- LiZnBO3 (P1): HSE06 cell volume per atom 9.9 Å³/atom